Simulation summary

compound, space group, theory, n(0), electronic dielectric constant, n(589 nm), Abbe coefficient, direct-transition absorption onset at α = 1 × 10⁴ cm⁻¹ [eV], calculated E_onset − E_g [eV]
Ba2LaAsO6, #225, r2SCAN shifted to the HSE06 gap, 1.97, 3.90, 2.01, 45, 6.26, 0.61